Simulation summary

the reaction Ru(OH)F4* → RuOF4* + H* on Ru(0001) was studied in harmonic transition-state theory on rev-vdW-DF2 (remark: this method missed its lab check on barriers), where its log10(k1/s⁻¹), forward step, T = 200 °C equals 5.4, its log10(k1/s⁻¹), forward step, T = 300 °C equals 6.8, its log10(k1/s⁻¹), forward step, T = 400 °C equals 7.7 and its log10 of the reverse rate coefficient in s⁻¹ per surface site at 300 °C, for unit coverages of the reacting species equals 4.5.

the reaction MoO2(acac)2* + H* → MoO2(acac)* + Hacac* on Mo(110) precovered with 9.1 H per nm² (1.75 nm² cell, Hacac: acetylacetone (enol), acac: acetylacetonate) was studied in harmonic transition-state theory on rev-vdW-DF2 (remark: this method missed its lab check on clean surfaces' barriers; the barrier may be too high, as the path starts above the reactants' lowest state; the barrier may be too low, as DFT didn't follow the whole path; a lower path may have been missed; DFT didn't follow the whole path; may be too fast, as any rise to the separated fragments isn't counted), where its 200 °C forward rate constant per site at unit coverages, log10(k/s⁻¹) equals -11.1, its 300 °C forward rate constant per site at unit coverages, log10(k/s⁻¹) equals -7.0 and its 400 °C forward rate constant per site at unit coverages, log10(k/s⁻¹) equals -4.2.

the detachment of the N,N'-dimethylacetamidinate ligand from Al(Me-amd)I* to form AlI* + Me-amd* on IrAl(110) with a mixed Al–Ir top layer (Me-amd: N,N'-dimethylacetamidinate) was studied in harmonic transition-state theory on r2SCAN+rVV10//rev-vdW-DF2 (remark: the same calculation in rev-vdW-DF2 missed its lab check on barriers; DFT didn't follow the whole path), where its log10(k1/s⁻¹), forward step, T = 200 °C equals 3.6, its log10(k1/s⁻¹), forward step, T = 300 °C equals 5.0, its log10(k1/s⁻¹), forward step, T = 400 °C equals 5.9 and its log10 of the reverse rate coefficient in s⁻¹ per surface site at 300 °C, for unit coverages of the reacting species equals 10.1.

Within harmonic transition-state theory on rev-vdW-DF2, Br* + SiH4* → HBr* + SiH3* on Si-terminated TaSi2(10-12) (remark: this method missed its lab check on barriers; only an estimate, as no saddle converged) is found to have a 200 °C forward rate constant per site at unit coverages, log10(k/s⁻¹) of -2.2, a 300 °C forward rate constant per site at unit coverages, log10(k/s⁻¹) of 0.6, a 400 °C forward rate constant per site at unit coverages, log10(k/s⁻¹) of 2.6 and a log10 of the reverse rate coefficient in s⁻¹ per surface site at 300 °C, for unit coverages of the reacting species of 8.9.